DFT results

Within PBEsol, TiIrCo₄ (space group #216) is found to have a N(E) within ~0.2 eV of EF of 1.240 states/eV per atom, a degree of spin polarisation around EF of -59.68 % and a largest on-site spin moment of 1.461 μB. InBi₂Se₄ (space group #55) was studied in MACE-MPA-0 (machine-learned potential) (remark: doubtful: it relaxed to a cell whose proportions differ from the given one's by over 8%), where its K0 equals 19 GPa.